Formula; Symmetry; Theory; Result; experiment
RhSn2; Fm-3m; OFR2; calculated E_gap 0.00 eV; RhSn2 (C16, I4/mcm): band gap = 0 eV (a metal, no gap)
InAlPSb; Pmc2₁; GGA-PBEsol; "orientationally averaged effective hole mass (harmonic average) 0.177 m_0; G_VRH 29.20 GPa; isotropic Young's modulus in the Voigt–Reuss–Hill (VRH) scheme 75.42 GPa; highest Γ-point phonon frequency of the simulation cell 425.2 cm-1; ν_H 0.291; calculated Vickers hardness (empirical relation) 4.409 GPa"; -